## titanium vanadium tungsten oxide (TiV$_{2}$WO$_{10}$) [Pmn2$_{1}$, #31]
DFT (PBEsol) results
remark: doubtful: it includes the strain energy of another functional's geometry
ΔH$_{f}$: -2.4 eV/atom

## YLaGe$_{2}$O$_{7}$ [C2, #5]
DFT (PBEsol) results
ΔH$_{f}$: -2.6 eV/atom

## strontium tin oxide (SrSnO$_{2}$) [P2$_{1}$/c, #14]
DFT-LDA results
remark: doubtful: it includes the strain energy of another functional's geometry
ΔH$_{f}$: -2.3 eV/atom

## BiSb$_{3}$Se$_{3}$Te$_{3}$ [Pm, #6], atomically thin sheet, 1 monolayer
PBE+D3(BJ) results
ΔH$_{f}$: -0.2 eV/atom